Simulation summary

1. Rb6MoP4 [P63mc]: r2SCAN+rVV10 distance to the next valence band 0.16 eV
2. AlTiZr [P6<sub>3</sub>/mmc]: DFT-r2SCAN reflectance (450 nm) 51 %, reflectance (550 nm) 53 %, reflectance (633 nm) 52 %, reflectance (650 nm) 52 %
3. Ca<sub>5</sub>Zn<sub>3</sub> [P4/mmm]: DFT-r2SCAN absorption of a small sphere in water (400 to 700 nm) 47 μm²/μm³, absorption of a small sphere in water (700 to 1350 nm) 5.4 μm²/μm³
4. nickelskutterudite (As<sub>3</sub>Ni) [Im-3]: DFT-r2SCAN shear modulus 57.4 GPa, Young's modulus 145 GPa, Poisson ratio 0.27, density 6.50 g/cm³, hydrostatic bulk modulus 104 GPa, universal anisotropy index 0.14; vs lab value: density = 6.43 g/cm³ (skutterudite)